First-principles data

formula; symmetry; method; perceptual lightness L*; CIE 1976 a* coordinate; yellowness (b*); C*ab
Ti2PdPt5; Pbam; r2SCAN; 83; 1; -3; 3
LaNiP2; I-4m2; r2SCAN; 68; 2; -3; 4
Pd3Au3InAl2; P-62m; r2SCAN; 82; 1; 8; 8
Mg3ZrRh4; R-3m; r2SCAN; 77; 0.00; 1; 1
Y2Ru2In3; C2/m; r2SCAN; 75; 1; -4; 4
Y3Rh8In; R3m; r2SCAN; 86; 0.00; 8; 8
SrCo2B2; I4/mmm; r2SCAN; 69; 5; 12; 13
Zr3RuO; Cmcm; r2SCAN; 77; 0.00; 2; 2
ZrVRh6; P4/mmm; r2SCAN; 86; 1; 5; 5
Ag5In2Sn; I4/mmm; r2SCAN; 91; -2; 2; 2
Ti3NbSn2N2; P3m1; r2SCAN; 76; 2; 1; 2
LuPu2O4; Fd-3m; r²SCAN+U; 48; -2; 9; 9
LaMgIr2Ga2; P-3m1; r2SCAN; 79; -1; -1; 2
Lu3PtAl3Si2; P-62m; r2SCAN; 77; -3; 1; 3
Sn8Bi; I4/mmm; r2SCAN; 94; 2; 0.00; 2
Y2Zn3Al; Fmmm; r2SCAN; 76; 3; 21; 21
Fe5Co; P4/mmm; r2SCAN; 78; 0.00; 3; 3
ScZrFeIr; F-43m; r2SCAN; 76; 0.00; 1; 1
Cu2RhSn; P4/mmm; r2SCAN; 75; 6; -3; 7
MoRu5Ga4; P4/mmm; r2SCAN; 76; 0.00; 2; 2
Sc7SiS5; Cmcm; r2SCAN; 71; 7; 13; 15
Ta5Ru6Cu; Immm; r2SCAN; 78; 0.00; -4; 4
Ni3Pt4B2; C2/m; r2SCAN; 81; 1; 4; 4
CaCuP2; Cmcm; r2SCAN; 73; 5; 8; 10
MnCoPtGa; F-43m; r2SCAN; 74; -10; 2; 11
La6ScAg5; Cmmm; r2SCAN; 79; -3; 8; 9
Fe3Pt2; I4/mmm; r2SCAN; 82; -2; 1; 3
YbZr2H7; I4mm; r2SCAN; 69; 3; 2; 3
InTa3S6; P63/mcm; r2SCAN; 60; -2; -5; 6
Y3Pd3Cu2; Cmcm; r2SCAN; 76; 3; 4; 5
Zr3Co2IrGa3; P-62m; r2SCAN; 79; -1; 1; 2
Zr5CuZn4; P4/mmm; r2SCAN; 79; -1; 3; 3